Simulation summary

compound	space group	case	functional	result	expt.
Ba3ZrTi2O9	P4/mmm, no. 123	strained +1.5% in shear between [100] and [001]	PBEsol	electron effective mass 0.63 m_e	-
WTi3Si4	Pm	-	r2SCAN	density of states within about 0.2 eV of the Fermi level 0.536 states/eV per atom	-
rocksalt tin(II) sulfide	-	-	PET-OMAD-S (machine-learned potential)	longitudinal speed of sound in a polycrystal 4.245 km/s; transverse speed of sound in a polycrystal 2.178 km/s; elastic Debye temperature 253.1 K	SnS (Pnma): longitudinal speed of sound = 3715 m/s (ultrasonic pulse echo), transverse speed of sound = 1.701 km/s (ultrasonic pulse echo); SnS (phase not stated): Debye temperature = 270 K (80 K)
Ba3Ti2SnO9	Cmmm, no. 65	strained +2.25% in shear between [010] and [100]	SevenNet-0 (machine-learned potential)	energy relative to the unstrained cell 1.853 meV/atom; shear stress 1.933 GPa	-
MgMnOS	Cm, no. 8	-	CHGNet 0.3.0 (machine-learned potential)	volume 14 Å³/atom	-
Ga2AlSb3	Cm, no. 8	Cm ordering	PBEsol	calculated band gap 0.3 eV	-
Bi2O2Se (bismuth oxyselenide)	I4/mmm, no. 139	-	HSE06@PBE	calculated band gap 1.1 eV	-
MoCoSi	F-43m, no. 216	-	optB88-vdW	volume 14 Å³/atom	-
Cs2TiGe3O9	P63/m, no. 176	under biaxial strain of +0.75% in the (0001) plane	PBE	electron effective mass 0.92 m_e	-
ordered CdS0.5Se0.5	P3m1, no. 156	-	PET-OMat-S (machine-learned potential)	volume 28 Å³/atom	-
Hf3ZrO8	P-4m2	+2.4% biaxial strain in the (001) plane	PBE	volume 12 Å³/atom	-
Si2CGe	P-4m2, no. 115	-	PBE+D3(BJ)	density of states within about 0.2 eV of the Fermi level 0.203 states/eV per atom	-
rock-salt InN	Fm-3m	on the lattice of HfN	PBEsol	Poisson's ratio (Hill average) 0.288; longitudinal speed of sound in a polycrystal 7.079 km/s; transverse speed of sound in a polycrystal 3.860 km/s; elastic Debye temperature 570.9 K	unstrained InN (P63mc): Debye temperature = 674 K (300 K)
YSc2In3N6	Imm2, no. 44	-	PET-OMAD-S (machine-learned potential)	transverse speed of sound in a polycrystal 3.986 km/s; elastic Debye temperature 568.7 K	-
In2GaYN4	Pm, no. 6	[001] axis strained uniaxially by +1%	r2SCAN	lattice constant a 5.495 Å; lattice constant b 3.508 Å; lattice constant c 6.260 Å; density 6.114 g/cm³; mean distance to the nearest neighbour 2.075 Å; shortest distance from In to its first shell of neighbours 2.156 Å	-
CdMg2CuO4	Pm, no. 6	-	r2SCAN	density of states within about 0.2 eV of the Fermi level 0.246 states/eV per atom; spin polarisation near the Fermi level -99.99 %; largest spin moment on one atom 0.646 μB	-